| Formula | System | Method | Remark | Log10 of the reaction probability per collision from the gas (300 °C, if the layer doesn't block it) |
|---|---|---|---|---|
| reaction AlH3(N(CH3)3)* → AlH2(N(CH3)3)* + H* on Rh(111) precovered with 1.9 acac per nm² | 1.57 nm² cell, acac: acetylacetonate | harmonic transition-state theory on rev-vdW-DF2 | this method missed its lab check on clean surfaces' barriers; may be too fast, as any rise to the separated fragments isn't counted | 0.0 |